First-principles data

Q: What does binary-encounter-Bethe (BEB) theory on Hartree-Fock orbitals with an ωB97M-V threshold give for gaseous GaH(NH3) (name: amminehydridogallium) (remark: this method missed its lab check)?
A: The maximum total electron ionization cross section σ_max is 7.46 Å².

Task: estimate the binary-encounter-Bethe (BEB) theory on G0W0 levels//ωB97X-D3(BJ) result for gaseous PH (name: phosphorus monohydride) (remark: this method missed its lab check).
Answer: maximum total electron ionization cross section σ_max 4.40 Å²

Q: What does binary-encounter-Bethe (BEB) theory on Hartree-Fock orbitals with an ωB97M-V threshold give for gaseous GeMe(OH)3 (name: trihydroxy(methyl)germane) (remark: this method missed its lab check)?
A: The maximum total electron ionization cross section σ_max is 10.6 Å².

Task: estimate the binary-encounter-Bethe (BEB) theory on Hartree-Fock orbitals with an ωB97M-V threshold result for gaseous ScCl3(PMe3) (name: trichloro(trimethylphosphine)scandium) (remark: not checked against measurements).
Answer: maximum total electron ionization cross section σ_max 23.8 Å² and electron energy at the peak of the ionisation cross section 72 eV

Task: estimate the binary-encounter-Bethe (BEB) theory on Hartree-Fock orbitals with an ωB97M-V threshold result for gaseous BF2I (name: difluoroiodoborane) (remark: this method missed its lab check).
Answer: maximum total electron ionization cross section σ_max 7.77 Å²

Q: What does binary-encounter-Bethe (BEB) theory on G0W0 levels//ωB97X-D3(BJ) give for gaseous SiH2(NSi2H6) (name: (disilylamido)dihydridosilicon) (remark: this method missed its lab check)?
A: The maximum total electron ionization cross section σ_max is 15.0 Å².

Q: What does binary-encounter-Bethe (BEB) theory on G0W0 levels//ωB97X-D3(BJ) give for gaseous Ga(GeH3)Cl2 (name: dichloro(germyl)gallium) (remark: this method missed its lab check)?
A: The maximum total electron ionization cross section σ_max is 14.3 Å².

Task: estimate the binary-encounter-Bethe (BEB) theory on G0W0 levels//ωB97X-D3(BJ) result for gaseous ZrCl3(NHtBu) (name: (tert-butylamido)trichlorozirconium) (remark: not checked against measurements).
Answer: maximum total electron ionization cross section σ_max 28.2 Å² and electron energy at the peak of the ionisation cross section 72 eV

Task: estimate the binary-encounter-Bethe (BEB) theory on G0W0 levels//ωB97X-D3(BJ) result for gaseous WCl(OH) (name: chloro(hydroxo)tungsten) (remark: not checked against measurements; a ground state's spin is unsure).
Answer: maximum total electron ionization cross section σ_max 11.7 Å² and electron energy at the peak of the ionisation cross section 67 eV

Task: estimate the binary-encounter-Bethe (BEB) theory on G0W0 levels//ωB97X-D3(BJ) result for gaseous Ru(MeCp)(dmpd) (name: (2,4-dimethylpentadienyl)(methylcyclopentadienyl)ruthenium) (remark: not checked against measurements).
Answer: maximum total electron ionization cross section σ_max 42.5 Å² and electron energy at the peak of the ionisation cross section 70 eV

Q: What does binary-encounter-Bethe (BEB) theory on Hartree-Fock orbitals with an ωB97M-V threshold give for gaseous SnMeCl3 (name: trichloro(methyl)tin) (remark: this method missed its lab check)?
A: The maximum total electron ionization cross section σ_max is 15.0 Å².

Q: What does binary-encounter-Bethe (BEB) theory on Hartree-Fock orbitals with an ωB97M-V threshold give for gaseous Sn(vinyl)4 (name: tetravinyltin) (remark: this method missed its lab check)?
A: The maximum total electron ionization cross section σ_max is 23.6 Å².

Q: What does binary-encounter-Bethe (BEB) theory on G0W0 levels//ωB97X-D3(BJ) give for gaseous BCpMe2 (name: (cyclopentadienyl)dimethylborane) (remark: this method missed its lab check)?
A: The maximum total electron ionization cross section σ_max is 20.9 Å².

Task: estimate the binary-encounter-Bethe (BEB) theory on Hartree-Fock orbitals with an ωB97M-V threshold result for gaseous BCl3(py) (name: trichloro(pyridine)boron) (remark: this method missed its lab check).
Answer: maximum total electron ionization cross section σ_max 22.4 Å²

Task: estimate the binary-encounter-Bethe (BEB) theory on G0W0 levels//ωB97X-D3(BJ) result for gaseous Sb(OEt) (name: ethoxoantimony) (remark: this method missed its lab check).
Answer: maximum total electron ionization cross section σ_max 12.5 Å²

Task: estimate the binary-encounter-Bethe (BEB) theory on Hartree-Fock orbitals with an ωB97M-V threshold result for gaseous Y(NHMe)3 (name: tris(methylamido)yttrium) (remark: not checked against measurements).
Answer: maximum total electron ionization cross section σ_max 20.6 Å² and electron energy at the peak of the ionisation cross section 74 eV

Q: What does binary-encounter-Bethe (BEB) theory on G0W0 levels//ωB97X-D3(BJ) give for gaseous W(C2H4)(CO)4 (name: tetracarbonyl(ethylene)tungsten) (remark: not checked against measurements)?
A: The maximum total electron ionization cross section σ_max is 23.9 Å² and the electron energy at the peak of the ionisation cross section is 80 eV.

Q: What does binary-encounter-Bethe (BEB) theory on Hartree-Fock orbitals with an ωB97M-V threshold give for gaseous Bi(SiH3)2 (name: bis(silyl)bismuth) (remark: this method missed its lab check)?
A: The maximum total electron ionization cross section σ_max is 14.4 Å².

Task: estimate the binary-encounter-Bethe (BEB) theory on G0W0 levels//ωB97X-D3(BJ) result for gaseous MgBr(OH) (name: bromo(hydroxo)magnesium) (remark: this method missed its lab check).
Answer: maximum total electron ionization cross section σ_max 9.08 Å²

Q: What does binary-encounter-Bethe (BEB) theory on Hartree-Fock orbitals with an ωB97M-V threshold give for gaseous SiH3Et (name: ethylsilane) (remark: this method missed its lab check)?
A: The maximum total electron ionization cross section σ_max is 9.83 Å².

Q: What does binary-encounter-Bethe (BEB) theory on G0W0 levels//ωB97X-D3(BJ) give for gaseous CrCl (name: chromium monochloride) (remark: not checked against measurements)?
A: The maximum total electron ionization cross section σ_max is 8.53 Å² and the electron energy at the peak of the ionisation cross section is 72 eV.

Task: estimate the binary-encounter-Bethe (BEB) theory on Hartree-Fock orbitals with an ωB97M-V threshold result for gaseous PtCp2 (name: bis(cyclopentadienyl)platinum) (remark: not checked against measurements).
Answer: maximum total electron ionization cross section σ_max 28.4 Å² and electron energy at the peak of the ionisation cross section 73 eV

Task: estimate the binary-encounter-Bethe (BEB) theory on G0W0 levels//ωB97X-D3(BJ) result for gaseous Ti(allyl)Cl3 (name: (allyl)trichlorotitanium) (remark: not checked against measurements).
Answer: maximum total electron ionization cross section σ_max 21.7 Å² and electron energy at the peak of the ionisation cross section 70 eV

Q: What does binary-encounter-Bethe (BEB) theory on Hartree-Fock orbitals with an ωB97M-V threshold give for gaseous Ga(NEt2)3 (name: tris(diethylamido)gallium) (remark: this method missed its lab check)?
A: The maximum total electron ionization cross section σ_max is 41.0 Å².

Q: What does binary-encounter-Bethe (BEB) theory on G0W0 levels//ωB97X-D3(BJ) give for gaseous ReCl3 (name: rhenium trichloride) (remark: not checked against measurements)?
A: The maximum total electron ionization cross section σ_max is 15.8 Å² and the electron energy at the peak of the ionisation cross section is 68 eV.

Q: What does binary-encounter-Bethe (BEB) theory on G0W0 levels//ωB97X-D3(BJ) give for gaseous GaH2(NEt2) (name: (diethylamido)dihydridogallium) (remark: this method missed its lab check)?
A: The maximum total electron ionization cross section σ_max is 18.3 Å².

Q: What does binary-encounter-Bethe (BEB) theory on G0W0 levels//ωB97X-D3(BJ) give for gaseous MoFCl2 (name: dichlorofluoromolybdenum) (remark: not checked against measurements)?
A: The maximum total electron ionization cross section σ_max is 12.7 Å² and the electron energy at the peak of the ionisation cross section is 76 eV.

Q: What does binary-encounter-Bethe (BEB) theory on Hartree-Fock orbitals with an ωB97M-V threshold give for gaseous SnMe2(tBu) (name: (tert-butyl)dimethyltin) (remark: this method missed its lab check)?
A: The maximum total electron ionization cross section σ_max is 21.0 Å².

Q: What does binary-encounter-Bethe (BEB) theory on G0W0 levels//ωB97X-D3(BJ) give for gaseous BBr3(CO) (name: tribromo(carbonyl)boron) (remark: this method missed its lab check)?
A: The maximum total electron ionization cross section σ_max is 17.4 Å².

Q: What does binary-encounter-Bethe (BEB) theory on Hartree-Fock orbitals with an ωB97M-V threshold give for gaseous ZnS (name: zinc monosulfide) (remark: this method missed its lab check)?
A: The maximum total electron ionization cross section σ_max is 8.22 Å².

Q: What does binary-encounter-Bethe (BEB) theory on Hartree-Fock orbitals with an ωB97M-V threshold give for gaseous AlH2Br (name: bromodihydridoaluminium) (remark: this method missed its lab check)?
A: The maximum total electron ionization cross section σ_max is 7.92 Å².

Q: What does binary-encounter-Bethe (BEB) theory on G0W0 levels//ωB97X-D3(BJ) give for gaseous GaCl2(PH3) (name: dichloro(phosphine)gallium) (remark: this method missed its lab check)?
A: The maximum total electron ionization cross section σ_max is 15.2 Å².